PBE+D3(BJ) predicts that an isolated sheet of CuSr2O2I2 (both in-plane lattice constants changed by +0.5%) has a strain energy per atom of 0.498 meV per atom and an average in-plane stress σ2D (+ tensile, − compressive) of 0.667 N/m.
PBE predicts that ordered RuBr1.5I1.5 (Amm2, #38) (-0.8% isotropic strain within the (100) plane) has a N(E) within ~0.2 eV of EF of 0.777 states/eV per atom.
HSE06@PBE gives HO (P4_12_12, #92) a computed bandgap energy of 6.78 eV.
HSE06 gives NbTaLi8K2O10 (P1, #1) a computed lowest direct band-gap energy E_dir of 5.741 eV.
PBEsol gives Hf4CN3 (C2/m, #12) (C2/m starting geometry (form 2)) a N(E) within ~0.4 eV of EF of 0.248 states/eV per atom and a total energy with respect to the C2/m structure (form 1) of -4.82 meV per atom.
mBJ predicts that laffittite (HgAgAsS3) (under biaxial strain of +1% in the (001) plane, other dimensions fixed) has an effective mass of electrons of 0.55 m0.
PBE+D3(BJ) predicts that Bi2Te3 (R-3m, #166) has an a-axis lattice constant of 4.387 Å, a c lattice constant of 30.26 Å, a crystal density of 7.909 g/cm3, an average nearest-neighbour interatomic distance of 3.104 Å, a minimum first-shell distance around Bi of 3.070 Å and a distance from bismuth to the furthest atom in its first coordination sphere of 3.242 Å. Measurements on it find a = 4.394, c = 30.547 Å (powder XRD) and a density of 7.7 g/cm³ (tetradymite).
PBEsol gives VWCrN3 (P3m1) an atomic volume of 8.9 Å^3/atom.